Simulation summary

| Compound | Space group | System | Functional | Remark | Result |
|---|---|---|---|---|---|
| tetragonal Ta4N5 | I4/m, no. 87 | F interstitial, most stable site, F next to 6 N and 3 Ta, F taken from F2 gas | RPBE on rescaled r2SCAN geometries | not checked against measurements | dissolution energy neglecting zero-point vibrations 0.78 eV; solution energy including r2SCAN zero-point energy 0.83 eV |
| excess Bi atom in non-crystalline Ti38B25N37 | - | relaxed from the largest voids, mean over sites | r²SCAN | not checked against measurements; a learned potential made the glass | formation energy in the Bi-rich limit (bulk Bi reference) 3.47 eV |